DFT results

HSE06 run on Sc6Zr3SO2 in C2/m, #12 finished: S-wave velocity of the polycrystalline material = 3.309 km s⁻¹, Debye temperature from elastic wave velocities = 411.4 K
PET-OMat-S (machine-learned potential) run on CoRuNiGa3 in I4/mmm, #139 finished: S-wave velocity of the polycrystalline material = 2.678 km s⁻¹, Debye temperature from elastic wave velocities = 382.0 K